Computed values

B2 N1 P1(100) surface (Pmn21), 12.9 Å thick film by MS0 → VBM depth below vacuum 5.24 eV
Br1 F2 K1 Pb1(100) surface (Cmcm), 11.9 Å thick film by vdW-DF-cx → VBM depth below vacuum 6.03 eV
davemaoite (CaSiO3) (Pm-3m), Sb atom occupying a Ca lattice site (Sb_Ca), 1 in every 8 substituted by r2SCAN+D3(BJ) (remark: doubtful: the cell's symmetry or starting geometry may have kept it from a lower structure) → ΔE_sub 9.97 eV
Hf1 Pd6 Ta1 (P63/mmc), neutral Hf vacancy (V_Hf), 48 atoms/cell by r2SCAN → N(E) within ~0.4 eV of EF 0.290 states/eV per atom
Ag1 Sb1 Se1 (Pnma) by PBEsol → optical reflectance for 589 nm light 39.08 %, n(589 nm) 3.521, extinction coefficient k at 589 nm 1.637, n(193 nm) 1.582, extinction coefficient k at 193 nm 2.031
scheelite ZrGeO4, Ni atom occupying a Ge lattice site (Ni_Ge), 1 in every 4 substituted by HSE06 → theoretical maximum gap around the Fermi energy 2.533 eV, theoretical energy of the lowest unoccupied state relative to the highest occupied state 0.687 eV, net spin magnetisation per cell 4 Bohr magnetons, largest local spin magnetic moment μ_spin 2.192 Bohr magnetons
Ge1 La3 Pd3 (Imm2) by r2SCAN → unit-cell parameter a 4.187 Å, lattice parameter b 4.348 Å, lattice parameter c 19.07 Å, density ρ 7.734 g/cm^3, ⟨dNN⟩ 2.817 Å, minimum nearest-neighbour distance 2.487 Å
Al3 Co1 (P-3m1), neutral Co vacancy (V_Co), 36-atom host supercell, Al-rich regime by HSE06 (remark: doubtful: it includes the strain energy of another functional's geometry) → E_f 0.46 eV
GeSiO4 (Cmmm), (010) surface, 12.3 Å film by PBEsol → VBM depth below vacuum 7.82 eV
Mg1 O4 Sn1 Zn2 (Cm) by HSE06 → theoretical maximum gap around the Fermi energy 2.215 eV, theoretical energy of the lowest unoccupied state relative to the highest occupied state 2.215 eV
As1 Ni2 Sn1 (Pmmn), Cd atom occupying a Sn lattice site (Cd_Sn), 1 in every 8 substituted by r2SCAN → ΔE_sub 0.42 eV
Ba2 Bi1 N1 Sr1 (P4/mmm) by PBEsol → mean atomic volume 31.2 Å^3/atom
Ba1 Bi1 P2 Pd4 (P4/mmm), neutral Pd-on-P antisite (Pd_P), 32 atoms/cell by PBEsol → N(E) within ~0.4 eV of EF 0.613 states/eV per atom
Cd1 I2 (P-3m1), two-dimensional (2D) nanosheet, 3 ML by HSE03 → theoretical band-gap energy 3.13 eV [experimental value: bulk Cd1 I2 (phase not stated): band gap 3.5 eV]
AuAgIn4 (P4/mmm), Pt substituting for Ag, 1 in 4 by HSE06 → N(E) within ~0.4 eV of EF 0.301 states/eV per atom
Ag6 Cu1 (Immm) by PET-OMat-S (machine-learned potential) → ΔHf 0.04 eV atom⁻¹